{"formula": "Ta at the coincidence interface of Cu(111) with Ta-terminated trigonal Ta2N(0001)", "case": "most stable site, one solute atom per 0.72 nm², matched at 13:9 surface cells, rotated by 13.9°, Ta2N strained by -1.2% and -1.2%", "xc": "DFT (r2SCAN)", "remark": "an idealized interface, with no sites tried inside the Ta2N", "minimum Ta-Cu distance from the solute [Å]": 2.49, "distance between the tantalum solute and its closest tantalum neighbor [Å]": 2.77, "Bader charge of the Ta solute [e]": 0.74, "Voronoi atomic volume of segregated Ta [Å3]": 13.6}